Computed values

Task: estimate the r2SCAN with HSE06 band edges result for interstitial Pt in CaF2 (Fm-3m) (remark: a lower state may be missing; the guest may have taken a host atom's site; spin-orbit coupling matters here, and is left out; less sure for a partly filled d or f shell; an unsure finite-size correction; the carriers may be the host's own; a charge may not be stable; the host's gap may be too narrow).
Answer: (3+/4+) thermodynamic transition level above the valence band edge 1.81 eV and (3+/4+) thermodynamic transition level below the conduction band edge 7.63 eV

Q: What does DD-RSH-CAM give for dysprosium-site vanadium in cubic dysprosium sesquioxide (Dy2O3) (#206) (Wyckoff position 24d, coordinated by 6 O at an average distance of 2.28 Å) (remark: less sure for a partly filled d or f shell; the host's gap may be too wide; this method missed its lab check)?
A: The (1+/2+) thermodynamic transition level above the valence band edge is 2.12 eV, the (1+/2+) thermodynamic transition level below the conduction band edge is 4.60 eV, the (0/1+) thermodynamic transition level above the valence band edge is 3.02 eV, the (0/1+) thermodynamic transition level below the conduction band edge is 3.70 eV, the (1-/0) thermodynamic transition level above the valence band edge is 5.34 eV and the (1-/0) thermodynamic transition level below the conduction band edge is 1.38 eV.

Q: What does DD-r2SCAN give for the Co_La defect in A-type lanthanum sesquioxide (spin-polarized, total moment 5 μB at charge state +3 and 6 μB at charge state +2) (remark: the same atoms are lower as another defect; may be a broken-symmetry spin state; the spin is unsure; the host itself traps this carrier about as well)?
A: The (2+/3+) thermodynamic transition level above the valence band edge is 1.02 eV and the (2+/3+) thermodynamic transition level below the conduction band edge is 5.01 eV.

Q: What does DD-RSH-CAM give for C on Si's site in ZrSiO4 (I41/amd)?
A: The (0/1+) thermodynamic transition level above the valence band edge is 2.84 eV and the (0/1+) thermodynamic transition level below the conduction band edge is 5.16 eV.

Task: estimate the DD-RSH-CAM result for the As_i defect in monoclinic BiSbTe3 (#10) (ordered phase of the alloy) (remark: an unsure finite-size correction; a lower state may be missing; spin-orbit coupling matters here, and is left out; a charge may not be stable; this method missed its lab check).
Answer: (1-/3+) thermodynamic transition level above the valence band edge 0.22 eV and (1-/3+) thermodynamic transition level below the conduction band edge 0.25 eV

Task: estimate the HSE06 result for the H_i defect in cadmium(II) telluride (CdTe) (remark: spin-orbit coupling matters here, and is left out).
Answer: (1-/1+) thermodynamic transition level above the valence band edge 1.29 eV and (1-/1+) thermodynamic transition level below the conduction band edge 0.28 eV

Task: estimate the r2SCAN+rVV10 on r2SCAN geometries result for an added Rh atom in a-Ga2O3 (mean over the most stable site of each cell) (remark: not checked against measurements; a learned potential made the glass).
Answer: (2+/3+) thermodynamic transition level above the valence band edge 0.89 eV and (1+/2+) thermodynamic transition level above the valence band edge 1.58 eV

Q: What does r2SCAN give for the Cr_Al defect in aluminium nitride (AlN) (spin-polarized, total moment 1 μB at charge state +2 and 2 μB at charge state +1) (remark: this method missed its lab check)?
A: The (1+/2+) thermodynamic transition level above the valence band edge is 0.01 eV and the (1+/2+) thermodynamic transition level below the conduction band edge is 4.90 eV.

Q: What does HSE06 give for the (Li_Ga–Mg_Ga) defect complex in gallium mononitride (GaN) (spin-polarized, total moment 2 μB at charge state +1 and 1 μB at charge state 0) (remark: the same atoms are lower as another defect)?
A: The (0/1+) thermodynamic transition level above the valence band edge is 0.56 eV and the (0/1+) thermodynamic transition level below the conduction band edge is 2.65 eV.

Q: What does DD-r2SCAN give for Cl on O's site next to a vacancy of Cu in Cu2O (Pn-3m) (in its lowest form at each charge) (remark: not checked against measurements)?
A: The (1-/0) thermodynamic transition level above the valence band edge is 1.63 eV, the ∂(ε(0/-1) − E_VBM)/∂P is -50 meV/GPa and the pressure coefficient of EC − ε(0/-1) is 71 meV/GPa.

Q: What does DD-RSH-CAM give for the Fe_i defect in wurtzite beryllium monoxide (#186) (remark: a lower state may be missing; not converged with the cell's size; less sure for a partly filled d or f shell; the host's gap may be too wide; this method missed its lab check)?
A: The (4-/2-) thermodynamic transition level above the valence band edge is 10.90 eV and the (4-/2-) thermodynamic transition level below the conduction band edge is 0.76 eV.

Q: What does r2SCAN+rVV10 with HSE06 band edges give for the P_Cd defect in cubic ordered Mg0.75Cd0.25Te (#215) (ordered phase of the alloy) (remark: spin-orbit coupling matters here, and is left out; a charge may not be stable; the host's gap may be too narrow)?
A: The (1+/2+) thermodynamic transition level above the valence band edge is 0.19 eV, the (1+/2+) thermodynamic transition level below the conduction band edge is 2.56 eV, the (0/1+) thermodynamic transition level above the valence band edge is 1.52 eV, the (0/1+) thermodynamic transition level below the conduction band edge is 1.24 eV, the (1-/0) thermodynamic transition level above the valence band edge is 1.56 eV and the (1-/0) thermodynamic transition level below the conduction band edge is 1.19 eV.

Task: estimate the DD-r2SCAN result for the Sc_Si defect in zincblende carborundum (spin-polarized, total moment 0 μB at charge state +1 and 1 μB at charge state 0) (remark: the spin is unsure; may be a broken-symmetry spin state).
Answer: (0/1+) thermodynamic transition level above the valence band edge 0.21 eV and (0/1+) thermodynamic transition level below the conduction band edge 2.39 eV

Q: What does HSE06 give for Sn on P's site in zinc-blende GaP (F-43m) (net spin 2 μB at charge +1 and 1 μB at charge 0) (remark: the spin is unsure)?
A: The (0/1+) thermodynamic transition level above the valence band edge is 0.23 eV and the (0/1+) thermodynamic transition level below the conduction band edge is 2.02 eV.
In the lab, GaP (F-43m) shows a defect level below the conduction band of 69 meV (for Sn, donor). In the lab, GaP (zincblende, F-43m) shows a defect level below the conduction band of 65 meV (for Sn, donor).

Task: estimate the DD-r2SCAN result for the (C_O–V_O) defect complex in α-aluminum(III) oxide (total magnetic moment 0 μB for q = +2 and 1 μB for q = +1, metastable configuration at q = +1) (remark: it has rearranged away from the named sites).
Answer: (1+/2+) thermodynamic transition level above the valence band edge 4.12 eV and (1+/2+) thermodynamic transition level below the conduction band edge 6.03 eV

Task: estimate the DD-RSH-CAM result for the Pd_i defect in orthorhombic ordered Mg0.5Zn0.5O (#26) (ordered phase of the alloy) (remark: a lower state may be missing; less sure for a partly filled d or f shell; the host's gap may be too wide; this method missed its lab check).
Answer: (0/1+) thermodynamic transition level above the valence band edge 3.84 eV and (0/1+) thermodynamic transition level below the conduction band edge 1.89 eV